Calculated properties

ScF₃(100) (6-fold coordinated site), reaction Sc(CO)* + 3 F* → Sc vacancy + ScF3(CO)(g) at a top Sc atom (originally bonded to 6 F), 1.62 nm² cell / ωB97M-V//r2SCAN+rVV10 (remark: not checked against measurements; a state may be metastable; includes a rearrangement of the surface; the vacancy's form may be peculiar to r2SCAN+rVV10) / desorption energy of the volatile etch product: 4.41 eV
Ir(111)-(2×2) with 0.25 ML of O in fcc sites, surface O atom (bonded to 3 Ir, and to B of the adsorbate; level with the adsorbate-free surface's top heavy atom) beside intact adsorbed BMe3, coverage 0.98 per nm² / RPBE ΔSCF on r2SCAN+rVV10 geometries (remark: its lab check passed, but had no case like this) / O 1s core-level binding energy (CLBE, Fermi-level reference, aligned to one measured peak): 530.75 eV
inward migration of atomic oxygen at the (0001) surface of ruthenium, the most weakly bound atom of an adsorbed layer of 15.7 O atoms/nm² (9 per cell), with the others left on the surface, from its most stable site on the surface to that up to 2.15 Å deep / BEEF-vdW on rescaled rev-vdW-DF2 geometries (remark: not checked against measurements) / zero-point-exclusive overall barrier height: 4.63 eV
diamond (carbon), substitutional Ag (AgC), charge +2, spin 1/2, about C3v symmetry, nucleus: Ag with 12 C at 1.89 to 2.56 Å, part of the defect, 1.89 Å from the atom with the most spin / r2SCAN on HSE06 geometries (remark: transition-metal guests' couplings missed their lab check; the orbital term is left out, and may be large) / (A_∥ − A_iso)/2 for ¹⁰⁷Ag: -35.2 MHz
diamond-cubic Ge [Fd-3m], Sb on Ge's site next to interstitial F, at the measured lattice, charge 0, atom: Ge with 3 Ge at 2.43 to 2.46 Å, 1 Sb at 2.62 Å and 1 F at 2.92 Å, 2.6 Å from the defect / r2SCAN ΔSCF (remark: such values missed their lab check; one k-point can split like atoms by about 0.3 eV) / Ge 2p core-level shift (CLS) referenced to the ideal bulk crystal: 0.09 eV / initial-state component of the germanium 2p XPS chemical shift, referenced to the defect-free host: 0.11 eV / ΔE_B(Ge 2p) due to final-state effects (vs. the pristine host): -0.02 eV
layered hexagonal (held flat) ZnO with Be on 25% of the cation sites, clamped to the wurtzite phase's (0001) plane at 0% biaxial strain, one quasi-random Zn36Be12O48 cell / PBEsol (remark: not checked against measurements) / lattice parameter a: 3.092 Å / cell parameter c: 5.066 Å
polar o-ZrO₂ co-doped on the cation sublattice with La (6.25%) and Nb (6.25%), clamped to the polar phase's (001) plane at -2% biaxial strain, in its own lowest orientation, one quasi-random Zr28La2Nb2O64 cell / r2SCAN (remark: not checked against measurements) / short lattice constant of the pseudocubic cell: 5.006 Å / intermediate pseudocubic lattice parameter: 5.206 Å / longest pseudocubic axis: 5.332 Å
an O vacancy near the interface of amorphous ZrO2 on amorphous Al2O3, 2.0 Å into the amorphous ZrO2 from interface 1, at a site bonded to 3 Zr / TASK (remark: one site in one model; the glass itself may hold the carrier; the defect moves or rebonds away from this site; not converged with the cell's size; a lower structure may be missing; the same calculation in HSE06 missed its lab check) / +2/0 trap level above the valence band edge of amorphous ZrO₂: 3.91 eV
restructured amorphous Si₃N₄ with fluorine and NH, one impact of a neutral 25 eV H atom, incident along the normal, aimed at a point 0.1 Å from the highest Si atom, on a line that passes 0.69 Å from F 0.6 Å above the top and 0.10 Å from Si 0.8 Å below the top, slab at 0 K, depths below the host's highest atom, negative above it / r2SCAN molecular dynamics (remark: one trajectory, not a mean; a learned potential made the glass) / slab KE at t = 0.1 fs: 0.00 eV / slab KE at t = 1 fs: 0.00 eV / slab KE at t = 2 fs: 0.00 eV / slab KE at t = 2.9 fs: 0.00 eV / slab KE at t = 3.9 fs: 0.04 eV / slab KE at t = 4.9 fs: 0.29 eV
(110)-oriented MgF₂ surface, reaction MgI2* → Mg vacancy + MgI2(g) at a top Mg atom (originally bonded to 5 F), 1.58 nm² cell / r2SCAN+rVV10 (remark: not checked against measurements; a state may be metastable) / desorption energy of the volatile etch product: 3.83 eV
V_O in a-In-Si-Zn-O (In:Si:Zn = 3:1:2), mean over 3 sites with 2 In + 1 Zn around the O site / HSE06 (remark: a learned potential made the glass; not checked against measurements) / lowest vacancy hopping barrier for a single hop in the +2 charge state: 0.54 eV
MgO [Fm-3m], Ti on Mg's site next to a vacancy of Mg, charge -1, spin 1/2, about Cs symmetry, nucleus: O with 5 Mg at 2.10 to 2.13 Å and 1 Ti at 2.17 Å, 2.17 Å from the atom with the most spin / r2SCAN on HSE06 geometries / oxygen-17 quadrupole coupling constant (QCC): -0.72 MHz / spin-up minus spin-down electron count in the atom's Voronoi cell: 0.018 electrons
TiN [Fm-3m], Hf on Ti's site / RPBE on r2SCAN geometries (remark: not checked against measurements) / solution energy of Hf relative to bulk Hf and bulk Ti: 0.35 eV
ditungsten carbide (W₂C) [P3̄1m, trigonal], interstitial Fe (Feᵢ) / r2SCAN / Fe Bader charge: -0.26 e / μ(Fe): 0 μB / V_rel: 9.5 Å3 / closest Fe-C contact: 2.07 Å / closest Fe-W contact: 2.37 Å
Sn in place of one Si atom in the top plane of the Si-terminated hexagonal MoSi2(10-11) surface / rev-vdW-DF2 (remark: this method missed its lab check on pure metals) / substitutional defect formation energy with chemical potentials from solid α-Sn and solid Si: -0.45 eV / segregation energy relative to the equivalent site 4.5 Å below the surface (negative if this site is favored): -2.43 eV
hydroxylated α-cristobalite SiO₂(101) (single silanols, 4.9 OH/nm²), C atom (in C8H17CoN2; bonded to 3 H and C; C-C 1.52 Å; one of 4 alike) of the adsorbed product of the step O-H* + Co(iPr-amd)2 → O-Co(iPr-amd)* + HiPr-amd (iPr-amd = N,N'-diisopropylacetamidinato), coverage 0.61 per nm² / r2SCAN ΔSCF on r2SCAN+rVV10 geometries (remark: not checked against measurements; the product may have lower forms) / C 1s binding energy shift relative to C bonded to 4 H in gas-phase CH₄: -0.76 eV / C 1s CLS in the initial-state approximation, relative to C bonded to 4 H in an isolated CH₄ molecule: 0.54 eV / final-state contribution to the C 1s core-level shift relative to C bonded to 4 H in gas-phase CH₄: -1.30 eV
AlH(CH₃)₂* → AlH(CH₃)* + CH₃* on F-precovered, Al-terminated Al₃Ti(110) (15.0 F/nm²), 1.4 nm² cell / rev-vdW-DF2 (remark: the layer has a lower arrangement that the search missed; the barrier may be too high, as the path starts above the reactants' lowest state; the saddle has no imaginary mode on a rigid slab; the surface itself rearranges; the layer rearranges into a higher form than its reference, and a lower one may exist; may include a further rebuilding of the surface; the saddle is mainly another motion than the bond's breaking) / Al-C bond length in the transition state (breaking bond): 2.36 Å / q_ads(TS), net Bader charge: 0.13 e / E_ZPE(TS) − E_ZPE(IS): 0.00 eV
bond-breaking step that turns adsorbed CH₂ into adsorbed CH plus hydrogen adatom on Si/Ti-terminated Ti₅Si₃(0001) / harmonic transition-state theory on RPBE//rev-vdW-DF2 (remark: the program warned about an electronic state) / log10 of the rate constant of the forward reaction in s⁻¹ at 200 °C: 8.2 / log10 of the rate constant of the forward reaction in s⁻¹ at 300 °C: 9.0 / log10 of the rate constant of the forward reaction in s⁻¹ at 400 °C: 9.5 / lg(k_rev/s⁻¹) at 300 °C, site-normalised, unit coverages: 0.0
boron nitride (BN) [F4̄3m, cubic], Be–Si complex (BeB–SiB), charge 0 / r2SCAN / Bader charge of one N atom 1.0 Å from the defect center: -2.29 e / avg. Bader charge (4 N sites, 2.1 Å from defect center): -2.25 e / Bader charge of one N atom 2.8 Å from the defect center: -2.25 e / avg. Bader charge (2 B sites, 2.8 Å from defect center): 2.20 e / Bader charge of one N atom 2.9 Å from the defect center: -2.25 e / avg. Bader charge (2 B sites, 3.3 Å from defect center): 2.20 e
a Ge dangling bond (backed by three Ge) with added F near the interface of nitrided GeO2 on Ge(001), 0.9 Å into the Ge from interface 2 / TASK (remark: one site in one model; one charge is only metastable; a lower structure may be missing; the same calculation in HSE06 missed its lab check) / ε(0/-2) − E_VBM, Ge: 1.65 eV
In-Zn-O in the amorphous phase (In:Zn at. ratio 1:5), O atom (neighbours Zn at 1.97 Å (which has 4 O), In at 2.07 Å (5 O), Zn at 2.08 Å (5 O)), defect-free, quenched sample 6, 1 eV broadening, energy scale calibrated to ZnO's measured peak / r2SCAN with half a core hole (remark: such values missed their lab check; a learned potential made the glass) / position of the 5th of 5 absorption peaks at the O K edge: 546.0 eV
a-HfO₂-coated a-InGaZn₄O₇, Zn atom (bonded to 3 O at 1.86 to 1.91 Å; 2.9 Å from the defect's centre; 5.9 Å into the amorphous InGaZn4O7 from the interface) at an O vacancy (charge +2; 5.5 Å into the amorphous InGaZn4O7 from the interface) in a stack / HSE06 ΔSCF (remark: atoms' shifts narrowly missed their lab check; one small model of the interface; includes a wider rearrangement of the stack) / Zn 2p CLS vs. mean BE inside defect-free a-InGaZn₄O₇: 1.18 eV
adsorbate-free Re(0001) surface, ordered monolayer of the amine C8H19N (R-NH2 → RNH2*, R = octyl), 5.08 molecules per nm², 1 per cell / optB88-vdW on rev-vdW-DF2 geometries (remark: not checked against measurements) / SAM formation energy per molecule vs the unfunctionalized surface and gas-phase precursor (negative if exothermic): -1.74 eV
bare molybdenum (110) substrate, band of the symmetric Mo-C stretch of CH2 bonded to C and three Mo (mixed with the skeletal bend at CH2 bonded to C and three Mo; skeletal bend at Mo bonded to C and 10 Mo; one mode per cell) at the reacting site before the step Et* → CH2=CH2* + H* (earlier: Et is adsorbed alone), 1.1 nm² cell / PBEsol (remark: not checked against measurements) / absolute IR intensity A per cell (E-field perpendicular to the surface): 0.0 km/mol
2H-aluminum nitride, O–Zn complex (ON–ZnAl), charge +1, spin 1/2, about Cs symmetry, nucleus: N with 3 Al at 1.86 to 1.90 Å and 1 Zn at 1.92 Å, 3.26 Å from the atom with the most spin, mean of 2 alike / HSE06 / smallest-magnitude principal value of the ¹⁴N hyperfine tensor: -2.11 MHz / intermediate-magnitude principal value of the ¹⁴N hyperfine tensor: -2.15 MHz / A(¹⁴N) principal value (largest in magnitude): 13.8 MHz / core-polarization contribution to the ¹⁴N isotropic hyperfine coupling constant: -5.24 MHz
HfZrO4 [Pc], Al on Hf's site next to W on Hf's site, polar orthorhombic phase, Hf and Zr in alternate (001) planes, charge -1, spin 1, about C1 symmetry, nucleus: O with 1 W at 2.09 Å, 2 Zr at 2.14 to 2.29 Å and 1 Hf at 2.25 Å, 2.09 Å from the atom with the most spin / PBEsol on HSE06 geometries (remark: the sign means little, as η is near 1) / oxygen-17 quadrupole coupling constant (QCC): 1.49 MHz
Co₃₅Al₆₅ in amorphous form, melt-quenched, begun with parallel moments, atoms at rest, two spin channels in parallel / LDA + Kubo-Greenwood on PBEsol geometries (remark: the same calculation in PBEsol missed its lab check on glasses; spin mixing could raise it; a learned potential made the glass) / residual electrical resistivity: 195 μΩ cm
Be-substituted BP (F-43m, B-site dopant fraction 6.25%, dopant concentration 2.7×10²¹ cm⁻³), periodic array of neutral dopants, at the undoped r2SCAN lattice, no spin-orbit coupling / r2SCAN (remark: not checked against measurements; the Fermi level is uncertain) / Fermi level position below the valence band maximum: 0.505 eV / conduction band minimum relative to the Fermi level: 1.826 eV
aqueous-phase reaction [Zn(H₂O)₆]²⁺ + C₆H₁₈N₄ → [Zn(C₆H₁₈N₄)(H₂O)₂]²⁺ + 4 H₂O, ligand, in any protonation state: triethylenetetramine / LC-ωPBE-D3(BJ)/SMD//B3LYP-D4 with no outer waters (remark: the same calculation in ωB97M-V/SMD missed its lab check; the method's mean absolute error on like measurements is 10.4 log units) / lg K for complex formation at 25 °C: 29.9
ZrSiO4 [I41/amd], vacancy of O next to a vacancy of Si, charge -3, spin 1/2, about Cs symmetry, nucleus: Zr with 7 O at 2.14 to 2.30 Å, with the most spin / r2SCAN on HSE06 geometries (remark: not checked against measurements) / quadrupole interaction constant eQV_zz/h for zirconium-91: -22.6 MHz
titanium carbide (TiC) [Fm3̄m, cubic], Os dopant on a Ti site (OsTi), rich limits set by the pure elements or spontaneous vacancies, ignoring other compounds / PBEsol on r2SCAN geometries (remark: not checked against measurements) / heat of solution of bulk osmium at the Ti-rich limit: 1.86 eV / heat of solution of bulk osmium at the C-rich limit: 1.19 eV
amorphous In-Ga-Zn oxide (In:Ga:Zn = 2:3:1), O atom (bonded to 1 In and 2 Ga; 2.99 Å from the defect) at interstitial H (charge -1; as H on metal; nearest metals Ga at 1.7 Å, Zn at 1.7 Å, Ga at 2.5 Å, In at 3.5 Å and In at 3.6 Å) / r2SCAN (remark: such values missed their lab check; a learned potential made the glass; usually not the lowest form at this charge; includes a lasting rearrangement of the glass; the sign means little, as η is near 1) / oxygen-17 quadrupolar coupling C_Q: 4.28 MHz / EFG asymmetry parameter η: 0.93